Computed values

With rev-vdW-DF2, we obtain for a 6-atom Al cluster on monolayer WS2 (lowest form found, unreacted with the surface) (remark: the same calculation in r2SCAN+rVV10 missed its lab check; a larger cell may hold a lower, longer shape) an energy gain per atom on clustering of isolated adatoms (positive if clustering is favourable) of 0.98 eV, an energy required to detach a single atom from the cluster onto the bare surface as an isolated adatom of 1.75 eV, a ΔE per atom relative to bulk metal of 1.19 eV, an E_b = (E_slab + n E_atom − E_cluster/slab)/n of 2.16 eV, an energy required to break up into separate 4- and 2-atom clusters on the surface of 2.17 eV and an energy required to break up into separate 3- and 3-atom clusters on the surface of 2.82 eV. With RPBE, we obtain for Rh_4 on NH-terminated TiN(111), NH filling every site of the next N layer (lowest form found, unreacted with the surface) (remark: the same calculation in r2SCAN+rVV10 missed its lab check; rests on an intact structure that is metastable against reacting with the surface; an idealized termination) an energy gain per atom on clustering of isolated adatoms (positive if clustering is favourable) of 1.03 eV, an energy required to detach a single atom from the cluster onto the bare surface as an isolated adatom of 2.36 eV, a ΔE per atom relative to bulk metal of 2.29 eV, an E_b = (E_slab + n E_atom − E_cluster/slab)/n of 2.70 eV and an energy required to break up into separate 2- and 2-atom clusters on the surface of 3.34 eV. Calculations on Ru_4 adsorbed on F-covered α-cristobalite SiO₂(101) (4.9 F/nm²) (lowest form found, unreacted with the surface) with r2SCAN+rVV10 (remark: this method missed its lab check; rests on an intact structure that is metastable against reacting with the surface; the program warned about an electronic state) yield an energy gain per atom on clustering of isolated adatoms (positive if clustering is favourable) of 2.42 eV, an energy required to detach a single atom from the cluster onto the bare surface as an isolated adatom of 3.38 eV, a ΔE per atom relative to bulk metal of 3.74 eV, an E_b = (E_slab + n E_atom − E_cluster/slab)/n of 2.93 eV and an energy required to break up into separate 2- and 2-atom clusters on the surface of 5.14 eV. Calculations on 3-atom In nucleus on a W(110) substrate (lowest form found, unreacted with the surface) with RPBE (remark: the same calculation in r2SCAN+rVV10 missed its lab check) yield an energy gain per atom on clustering of isolated adatoms (positive if clustering is favourable) of 0.10 eV, an energy required to detach a single atom from the cluster onto the bare surface as an isolated adatom of 0.17 eV and an E_b = (E_slab + n E_atom − E_cluster/slab)/n of 2.65 eV. Calculations on 5-atom Au cluster on a free-standing MoS₂ monolayer with 1/16 of the top-layer S atoms removed (lowest form found, unreacted with the surface) with DFT (PBEsol) (remark: the same calculation in r2SCAN+rVV10 missed its lab check; each separated part has a vacancy of its own) yield an energy gain per atom on clustering of isolated adatoms (positive if clustering is favourable) of -0.42 eV, an energy required to detach a single atom from the cluster onto the bare surface as an isolated adatom of -0.18 eV and an energy required to break up into separate 3- and 2-atom clusters on the surface of -0.02 eV. Calculations on a 2-atom Ru cluster on Ru(0001), with a quarter layer of O in hcp hollows (2×2) (lowest form found, including any reaction with the surface) with DFT (PBEsol) (remark: the same calculation in r2SCAN+rVV10 missed its lab check; it reacts with the surface, and a lower structure may well be missing) yield an energy gain per atom on clustering of isolated adatoms (positive if clustering is favourable) of 1.14 eV, a ΔE per atom relative to bulk metal of 1.53 eV and an E_b = (E_slab + n E_atom − E_cluster/slab)/n of 6.24 eV. With rev-vdW-DF2, we obtain for In_6 cluster on Si(100)-(2×1) with H on both dimer atoms, one apiece (lowest form found, unreacted with the surface) (remark: the same calculation in r2SCAN+rVV10 missed its lab check; a larger cell may hold a lower, longer shape; rests on an intact structure that is metastable against reacting with the surface) an energy gain per atom on clustering of isolated adatoms (positive if clustering is favourable) of 0.60 eV, an energy required to detach a single atom from the cluster onto the bare surface as an isolated adatom of 1.41 eV, an E_b = (E_slab + n E_atom − E_cluster/slab)/n of 1.70 eV, an energy required to break up into separate 4- and 2-atom clusters on the surface of 1.50 eV and an energy required to break up into separate 3- and 3-atom clusters on the surface of 1.65 eV. Calculations on Ir_3 on single-layer WSe₂ (lowest form found, unreacted with the surface) with rev-vdW-DF2 (remark: the same calculation in r2SCAN+rVV10 missed its lab check) yield an energy gain per atom on clustering of isolated adatoms (positive if clustering is favourable) of 1.22 eV, a ΔE per atom relative to bulk metal of 3.65 eV and an E_b = (E_slab + n E_atom − E_cluster/slab)/n of 4.06 eV. Calculations on Mn_5/GaN(101̄0) (clean surface) (lowest form found, unreacted with the surface) with r2SCAN+rVV10 (remark: this method missed its lab check) yield an energy gain per atom on clustering of isolated adatoms (positive if clustering is favourable) of 0.41 eV, an energy required to detach a single atom from the cluster onto the bare surface as an isolated adatom of 1.05 eV, an E_b = (E_slab + n E_atom − E_cluster/slab)/n of 2.92 eV and an energy required to break up into separate 3- and 2-atom clusters on the surface of 1.61 eV. With DFT (PBEsol), we obtain for a 3-atom Ru cluster on bare AlN(10-10) (lowest form found, unreacted with the surface) (remark: the same calculation in r2SCAN+rVV10 missed its lab check; the flat form isn't level) an energy gain per atom on clustering of isolated adatoms (positive if clustering is favourable) of 0.89 eV, an energy required to detach a single atom from the cluster onto the bare surface as an isolated adatom of 0.88 eV, a ΔE per atom relative to bulk metal of 2.88 eV and an E_b = (E_slab + n E_atom − E_cluster/slab)/n of 4.88 eV. Calculations on a 3-atom W cluster on Mo(110) (lowest form found, unreacted with the surface) with RPBE (remark: the same calculation in r2SCAN+rVV10 missed its lab check) yield an energy gain per atom on clustering of isolated adatoms (positive if clustering is favourable) of 0.33 eV, an energy required to detach a single atom from the cluster onto the bare surface as an isolated adatom of 0.54 eV, a ΔE per atom relative to bulk metal of 1.24 eV and an E_b = (E_slab + n E_atom − E_cluster/slab)/n of 6.42 eV. With RPBE, we obtain for 5-atom Cu nucleus on an Ir(111) substrate (lowest form found, unreacted with the surface) (remark: the same calculation in r2SCAN+rVV10 missed its lab check) an energy gain per atom on clustering of isolated adatoms (positive if clustering is favourable) of 0.19 eV, an energy required to detach a single atom from the cluster onto the bare surface as an isolated adatom of 0.31 eV, a ΔE per atom relative to bulk metal of 0.10 eV, an E_b = (E_slab + n E_atom − E_cluster/slab)/n of 2.93 eV and an energy required to break up into separate 3- and 2-atom clusters on the surface of 0.42 eV. With HSE06+D3(BJ)//r2SCAN+rVV10, we obtain for the m-HfO₂(1̄11)-supported Zn_4 cluster (bare support) (lowest form found, unreacted with the surface) (remark: the same calculation in r2SCAN+rVV10 missed its lab check) an energy gain per atom on clustering of isolated adatoms (positive if clustering is favourable) of 0.20 eV, an E_b = (E_slab + n E_atom − E_cluster/slab)/n of 0.66 eV and an energy required to break up into separate 2- and 2-atom clusters on the surface of 0.68 eV. With RPBE, we obtain for 4-atom Ag nucleus on a Co(0001) substrate (lowest form found, unreacted with the surface) (remark: the same calculation in r2SCAN+rVV10 missed its lab check) an energy gain per atom on clustering of isolated adatoms (positive if clustering is favourable) of 0.05 eV, an energy required to detach a single atom from the cluster onto the bare surface as an isolated adatom of 0.11 eV, a ΔE per atom relative to bulk metal of 0.01 eV, an E_b = (E_slab + n E_atom − E_cluster/slab)/n of 2.01 eV and an energy required to break up into separate 2- and 2-atom clusters on the surface of 0.12 eV. With DFT (PBEsol), we obtain for 3-atom Pt nucleus on a Cu(100) substrate (lowest form found, unreacted with the surface) (remark: the same calculation in r2SCAN+rVV10 missed its lab check) an energy gain per atom on clustering of isolated adatoms (positive if clustering is favourable) of 0.35 eV, an energy required to detach a single atom from the cluster onto the bare surface as an isolated adatom of 0.76 eV and a ΔE per atom relative to bulk metal of 0.47 eV. With rev-vdW-DF2, we obtain for a 3-atom In cluster on monolayer h-BN (lowest form found, unreacted with the surface) (remark: the same calculation in r2SCAN+rVV10 missed its lab check) an energy gain per atom on clustering of isolated adatoms (positive if clustering is favourable) of 0.84 eV, an energy required to detach a single atom from the cluster onto the bare surface as an isolated adatom of 1.27 eV and an E_b = (E_slab + n E_atom − E_cluster/slab)/n of 1.13 eV. With r2SCAN+rVV10, we obtain for a 6-atom W cluster on monolayer 1T-PtSe2 (lowest form found, unreacted with the surface) (remark: this method missed its lab check; a larger cell may hold a lower, longer shape; includes a reaction with the surface; rests on an intact structure that is metastable against reacting with the surface) an energy gain per atom on clustering of isolated adatoms (positive if clustering is favourable) of -1.30 eV and an energy required to detach a single atom from the cluster onto the bare surface as an isolated adatom of 0.23 eV. With HSE06+D3(BJ)//r2SCAN+rVV10, we obtain for Ir_4/ZnO(101̄0) (wurtzite, bare surface) (lowest form found, unreacted with the surface) (remark: the same calculation in r2SCAN+rVV10 missed its lab check; rests on an intact structure that is metastable against reacting with the surface; the flat form isn't level) an energy gain per atom on clustering of isolated adatoms (positive if clustering is favourable) of 1.85 eV, an E_b = (E_slab + n E_atom − E_cluster/slab)/n of 4.35 eV and an energy required to break up into separate 2- and 2-atom clusters on the surface of 2.76 eV. Calculations on 3-atom W nucleus on a Ta(110) substrate (lowest form found, unreacted with the surface) with r2SCAN+rVV10 (remark: this method missed its lab check) yield an energy gain per atom on clustering of isolated adatoms (positive if clustering is favourable) of 0.47 eV, an energy required to detach a single atom from the cluster onto the bare surface as an isolated adatom of 0.92 eV, a ΔE per atom relative to bulk metal of 1.39 eV and an E_b = (E_slab + n E_atom − E_cluster/slab)/n of 6.96 eV. With r2SCAN+rVV10, we obtain for a 2-atom Au cluster on bare W-terminated WC(0001) (lowest form found, unreacted with the surface) (remark: this method missed its lab check) an energy gain per atom on clustering of isolated adatoms (positive if clustering is favourable) of -0.04 eV, an energy required to detach a single atom from the cluster onto the bare surface as an isolated adatom of -0.08 eV, a ΔE per atom relative to bulk metal of -0.30 eV and an E_b = (E_slab + n E_atom − E_cluster/slab)/n of 4.12 eV. With DFT (PBEsol), we obtain for a 4-atom W cluster on bare TaC(100) (lowest form found, unreacted with the surface) (remark: the same calculation in r2SCAN+rVV10 missed its lab check) an energy gain per atom on clustering of isolated adatoms (positive if clustering is favourable) of 2.16 eV, an energy required to detach a single atom from the cluster onto the bare surface as an isolated adatom of 3.82 eV, a ΔE per atom relative to bulk metal of 1.85 eV, an E_b = (E_slab + n E_atom − E_cluster/slab)/n of 7.29 eV and an energy required to break up into separate 2- and 2-atom clusters on the surface of 3.44 eV. Calculations on Ag_5/ZrN(100) (clean surface) (lowest form found, unreacted with the surface) with DFT (PBEsol) (remark: the same calculation in r2SCAN+rVV10 missed its lab check; a larger cell may hold a lower, longer shape) yield an energy gain per atom on clustering of isolated adatoms (positive if clustering is favourable) of 0.39 eV, an energy required to detach a single atom from the cluster onto the bare surface as an isolated adatom of 0.44 eV, a ΔE per atom relative to bulk metal of 0.76 eV, an E_b = (E_slab + n E_atom − E_cluster/slab)/n of 2.33 eV and an energy required to break up into separate 3- and 2-atom clusters on the surface of 1.14 eV. With HSE06+D3(BJ)//r2SCAN+rVV10, we obtain for a 2-atom Rh cluster on bare MgO(100) (lowest form found, unreacted with the surface) (remark: the same calculation in r2SCAN+rVV10 missed its lab check) an energy gain per atom on clustering of isolated adatoms (positive if clustering is favourable) of 0.64 eV, an energy required to detach a single atom from the cluster onto the bare surface as an isolated adatom of 1.28 eV and an E_b = (E_slab + n E_atom − E_cluster/slab)/n of 2.11 eV. With DFT (PBEsol), we obtain for Ti_3/RuO₂(110) (clean surface) (lowest form found, including any reaction with the surface) (remark: the same calculation in r2SCAN+rVV10 missed its lab check; it reacts with the surface, and a lower structure may well be missing; the slab's magnetism may be an artefact) an energy gain per atom on clustering of isolated adatoms (positive if clustering is favourable) of 1.29 eV, a ΔE per atom relative to bulk metal of -3.78 eV and an E_b = (E_slab + n E_atom − E_cluster/slab)/n of 9.60 eV. Calculations on a 4-atom ruthenium cluster supported on hydroxylated α-Al₂O₃(0001) bearing 15.3 bridging OH per square nanometre (lowest form found, unreacted with the surface) with rev-vdW-DF2 (remark: the same calculation in r2SCAN+rVV10 missed its lab check; rests on an intact structure that is metastable against reacting with the surface) yield an energy gain per atom on clustering of isolated adatoms (positive if clustering is favourable) of 2.88 eV and an energy required to detach a single atom from the cluster onto the bare surface as an isolated adatom of 4.59 eV. Calculations on a 6-atom Ti cluster on graphene (lowest form found, unreacted with the surface) with r2SCAN+rVV10 (remark: this method missed its lab check) yield an energy gain per atom on clustering of isolated adatoms (positive if clustering is favourable) of 1.51 eV, an energy required to detach a single atom from the cluster onto the bare surface as an isolated adatom of 1.89 eV, a ΔE per atom relative to bulk metal of 1.89 eV, an E_b = (E_slab + n E_atom − E_cluster/slab)/n of 2.98 eV, an energy required to break up into separate 4- and 2-atom clusters on the surface of 2.43 eV and an energy required to break up into separate 3- and 3-atom clusters on the surface of 2.37 eV. With rev-vdW-DF2, we obtain for Ir_5 cluster on β-Si₃N₄(101̄0) with 4.5 NH₂ and 4.5 NH groups per nm² (lowest form found, unreacted with the surface) (remark: the same calculation in r2SCAN+rVV10 missed its lab check; an atom lies within the surface; may include a change of the surface itself; rests on an intact structure that is metastable against reacting with the surface) an energy gain per atom on clustering of isolated adatoms (positive if clustering is favourable) of 2.19 eV and an energy required to detach a single atom from the cluster onto the bare surface as an isolated adatom of 2.69 eV. Calculations on a supported cluster of 5 gold atoms on bare β-Mo₂N(001) (lowest form found, unreacted with the surface) with RPBE (remark: the same calculation in r2SCAN+rVV10 missed its lab check) yield an energy gain per atom on clustering of isolated adatoms (positive if clustering is favourable) of -0.06 eV, an energy required to detach a single atom from the cluster onto the bare surface as an isolated adatom of 0.32 eV, a ΔE per atom relative to bulk metal of -0.39 eV, an E_b = (E_slab + n E_atom − E_cluster/slab)/n of 2.85 eV and an energy required to break up into separate 3- and 2-atom clusters on the surface of 1.60 eV.